compound & system & theory & remark & result \\
\hline
α-cristobalite SiO2(101) with 4.9 single silanols per nm² & C atom (in C2H5Cl2HfO2; bonded to 2 H, O and C; one of 2 alike) of the adsorbed product of the step O-HfCl3* + glycol → O-HfCl2(OCH2CH2OH)* + HCl (earlier: HfCl4 binds at O-H and loses Cl as HCl), coverage 0.61 per nm² & HSE06 ΔSCF on r2SCAN+rVV10 geometries & not checked against measurements; the product may have lower forms & core-level C 1s binding-energy shift (relative to C bonded to 2 H, O and C in gaseous glycol) 0.27 eV \\
adsorbate-free Mo(110) & C atom (bonded to 3 H and Al, and to Mo of the surface; one of 3 alike) of intact adsorbed AlMe3, areal coverage of 0.89 per square nanometer & RPBE ΔSCF on r2SCAN+rVV10 geometries & not checked against measurements; at best metastable, as a reacted form is lower & core-level C 1s binding-energy shift (relative to C bonded to 3 H and Al in gaseous AlMe3, after adding the adsorbate-free surface's work function) -1.49 eV \\
HfO$_2$($\bar{1}$11) (monoclinic, hydroxylated, 2.3 terminal OH nm⁻² + 2.3 bridging OH nm⁻²) & C atom (in C9H24HfN3O3; bonded to 3 H and N; one of 3 alike) of the adsorbed product of the step O-Hf(NEtMe)3* + O3 → O-Hf(NEtMe)2(NMeCHMe-OOOH)* (earlier: Hf(NEtMe)4 binds at O-H and loses NEtMe as HNEtMe), areal coverage of 0.76 per square nanometer & r2SCAN ΔSCF on r2SCAN+rVV10 geometries & not checked against measurements; the product may have lower forms & core-level C 1s binding-energy shift (relative to C bonded to 3 H and N in gaseous Hf(NEtMe)4) 0.06 eV; initial-state part of the C 1s shift (relative to C bonded to 3 H and N in gaseous Hf(NEtMe)4) 0.81 eV; final-state (screening) part of the C 1s shift (relative to C bonded to 3 H and N in gaseous Hf(NEtMe)4) -0.75 eV \\
adsorbate-free Ru(0001) & C atom (bonded to 2 H, O and C) of intact adsorbed SiMe3(OEt), areal coverage of 0.99 per square nanometer & r2SCAN ΔSCF on r2SCAN+rVV10 geometries & not checked against measurements; at best metastable, as a reacted form is lower & core-level C 1s binding-energy shift (relative to C bonded to 2 H, O and C in gaseous SiMe3(OEt), after adding the adsorbate-free surface's work function) -0.68 eV; initial-state part of the C 1s shift (relative to C bonded to 2 H, O and C in gaseous SiMe3(OEt), after adding the adsorbate-free surface's work function) 1.86 eV; final-state (screening) part of the C 1s shift (relative to C bonded to 2 H, O and C in gaseous SiMe3(OEt), after adding the adsorbate-free surface's work function) -2.54 eV \\
Si(100)-(2×1) slab with one OH at the same end of every dimer in a row and one H at the opposite end & C atom (in C5H2F6O2; bonded to 2 C and O) of reacted hexafluoroacetylacetone (enol) (inserted into a surface Si-Si bond), areal coverage of 0.85 per square nanometer & PBEsol ΔSCF on r2SCAN+rVV10 geometries & not checked against measurements; other products may be lower; less sure, as electrons probably drifted into a level that the hole pulls down & core-level C 1s binding-energy shift (relative to C bonded to O and 2 C in gaseous Hhfac, 1.23, 1.43 and 1.54 Å from its heavy neighbours) -3.09 eV \\
InGaZnO$_4$ (amorphous, 6.9 surface OH per nm²) & C atom (bonded to 3 H and C; one of 3 alike) of intact adsorbed AlEt3, areal coverage of 0.86 per square nanometer & HSE06 ΔSCF on r2SCAN+rVV10 geometries & not checked against measurements; one small patch, and a learned potential made the glass; the surface is metastable, as it has a lower form; at best metastable, as a reacted form is lower & core-level C 1s binding-energy shift (relative to C bonded to 3 H and C in gaseous AlEt3) -1.23 eV \\
bare α-Al$_2$O$_3$ (0001) substrate & C atom (bonded to 3 H and N; one of 8 alike) of intact adsorbed Zr(NMe2)4, areal coverage of 0.73 per square nanometer & HSE06 ΔSCF on r2SCAN+rVV10 geometries & not checked against measurements & core-level C 1s binding-energy shift (relative to C bonded to 3 H and N in gaseous Zr(NMe2)4) -0.20 eV \\
atomistic model 2 of SiO$_2$ on the basal planes of 4H-SiC & C atom (bonded to 3 Si at 1.79 to 1.80 Å; 0.0 Å from the defect's centre; 0.8 Å into the 4H-SiC from the interface at the C face (000-1) of 4H-SiC) at a C dangling bond (backed by three Si) (charge -1; 0.8 Å into the 4H-SiC from the interface at the C face (000-1) of 4H-SiC) in a stack & r2SCAN ΔSCF on HSE06 geometries & atoms' shifts narrowly missed their lab check; one small model of the interface & core-level C 1s binding-energy shift (relative to the mean line inside the 4H-SiC without the defect) -1.95 eV \\
Ir(111) with a quarter monolayer of O adsorbed at fcc hollows in a (2×2) pattern & C atom (bonded to H and 2 C; one of 4 alike) of intact adsorbed benzotriazole, areal coverage of 0.98 per square nanometer & r2SCAN ΔSCF on r2SCAN+rVV10 geometries & not checked against measurements; a charge-transfer final state, so the main line may lie higher & core-level C 1s binding-energy shift (relative to C bonded to H and 2 C in gaseous benzotriazole, 1.38 and 1.40 Å from its heavy neighbours, after adding the adsorbate-free surface's work function) -0.46 eV; final-state (screening) part of the C 1s shift (relative to C bonded to H and 2 C in gaseous benzotriazole, 1.38 and 1.40 Å from its heavy neighbours, after adding the adsorbate-free surface's work function) -1.88 eV \\
bare RuAl(110) & C atom (in C2CoNO3; bonded to O and Co, and to 2 Ru and Al of the surface) of reacted Co(CO)3(NO) (split into C2CoNO3 (on Al and Ru) and CO (on Ru)), coverage 1.00 per nm² & PBEsol ΔSCF on r2SCAN+rVV10 geometries & not checked against measurements; other products may be lower & core-level C 1s binding-energy shift (relative to C bonded to O and Co in gaseous Co(CO)3(NO), after adding the adsorbate-free surface's work function) -3.56 eV \\